Simulation summary

compound; system; method; remark; stable charge state at the VBM of GaAs [e]; stable charge state for the Fermi level at the GaAs conduction band minimum [e]
missing O atom near the interface of a HfO2 film on GaAs(110); located 3.2 Å into the amorphous HfO2 film from interface 1, the upper (110) GaAs surface, bonded to 4 Hf atoms; TASK; "one site in one model; shallow levels aren't counted; a lower structure may be missing"; 2; 0.00
missing O atom with added H near the Al2O3-on-As-terminated-GaAs(001) interface; in amorphous Al2O3, 1.8 Å from interface 1, where the upper (001) face of GaAs, terminated by As, meets Al2O3; r2SCAN; "one site in one model; shallow levels aren't counted"; 1; -1